Calculated properties

DFT-r2SCAN gives a Si vacancy in NiSi in Pnma an Ω_rel (supercell size: 192 sites) of -5.1 Å3 and a separation between the vacancy center and the closest nickel atom of 2.25 Å. RPBE predicts that In on Ta's site in rock-salt TaC in Fm-3m (remark: not checked against measurements) has a defect relaxation volume of 4.6 Å3, a biaxial strain coefficient of the formation energy, (001) plane, tensile strain positive of -146 meV/% and a slope of defect formation energy vs. axial tensile strain, uniaxial stress in the [100] direction of -62 meV/%.